Formula; Symmetry; System; Method; Result
NiZr3Hf3Te2; P-62m, no. 189; -; PBEsol; intrinsic resistivity at 300 K 38 μΩ cm
MgCa2Si2O7; P-421m, no. 113; temperature: 1600; PET-MAD; CTE anisotropy Δα (max − min over a, b and c) between 300 K and 1600 K, from MD using a universal MLIP 1.7 ppm/°C
BeWPaB; P212121, no. 19; wavelength: 633, thickness: 10; r2SCAN; "CIE 1976 a,b chroma 3; solar-weighted absorptance of a planar surface 38 %; visible light transmittance of a film 10 nm thick 18 %; spectral bandwidth of optical hyperbolicity 0.00 eV; reflectivity difference ΔR between polarisations at λ = 633 nm 3 points"
Al7Ga2V3; I4/mmm, no. 139; -; r2SCAN; "current spin polarisation (positive for majority spin) 0.0 %; ħω_p (minimum over directions) 0.97 eV; largest principal plasma frequency 1.34 eV; bulk resistivity times mean free path, ρ_0λ 82.8 10⁻¹⁶ Ω m²; product of bulk resistivity and mean free path along the most favourable axis 55.2 10⁻¹⁶ Ω m²; resistivity × electron MFP, worst axis 110.4 10⁻¹⁶ Ω m²"